Computed values

Crystal	Symmetry	System	Method	Remark	Result
hexagonal AlPdTi	P6_3/mmc, hexagonal	(10-10) slab, 3.8 Å slab	MS-B86bl	-	work function 4.38 eV
tetragonal Al4BaZn3	P4/mmm, tetragonal	Pb(Al), 1 out of 16	r2SCAN+rVV10+SOC	-	mean density of states in a window of roughly ±0.4 eV centred on E_F 0.309 states/eV per atom
hexagonal Pb3Th5	P6_3/mcm, hexagonal	Ga(Pb), 1 out of 12	DFT-r2SCAN	-	unit cell dimension a 9.516 Å; c lattice constant 6.517 Å; mean distance between the dopant and its 11 nearest neighbours 3.413 Å; relative change in volume per atom -0.894 %
monoclinic CdHg2SeTe2	C2, monoclinic	-	AM05	-	harmonic mean of the directional hole effective masses 1.812 m0
ScNb2Rh9	P4/mmm	neutral Nb-on-Rh antisite (site 4 of 4), 48-atom cell, from the pure elements	BEEF-vdW	doubtful: it includes the strain energy of another functional's geometry	formation energy E_f 0.69 eV
orthorhombic CuGa2PSSe	C222_1, orthorhombic	-	DFT-HSE06	-	density 4.665 g/cm³; ⟨d_NN⟩ 2.343 Å; unit cell dimension a 5.444 Å; lattice parameter b 16.59 Å; c lattice constant 5.437 Å; mean separation ⟨d⟩ between selenium and its 4 closest neighbors 2.439 Å
post-perovskite CaIrO3	-	-	DFT-PBEsol	-	mean density of states in a window of roughly ±0.4 eV centred on E_F 0.531 states/eV per atom
trigonal C3Ta2Ti	P-3m1, trigonal	neutral V(Ti), 48-atom supercell	DFT-r2SCAN	-	average nearest-neighbor outward relaxation at the defect site 0.069 Å; displacement d_max of the most displaced host atom 0.086 Å
cubic CoO6Sr2U	Fm-3m, cubic	-	PBEsol+U	-	magnetization M 0.30 μ_B/atom
rhombohedral CrSe8V3	R-3m, rhombohedral	2D sheet, 2-layer	r2SCAN+rVV10	-	mean density of states in a window of roughly ±0.2 eV centred on E_F 0.517 states/eV per atom; spin polarization P close to the Fermi level 80.96 %; highest spin moment of any atom 2.791 μB
orthorhombic MgZr3	Pmmn, orthorhombic	(1 0 0) slab, 10.3 Å slab	r2SCAN+SOC	-	γ_surf 1.52 J m-2
tetragonal GaPtZr4	P4/mcc, tetragonal	-	PET-OMat-S (machine-learned potential)	-	B_0 111 GPa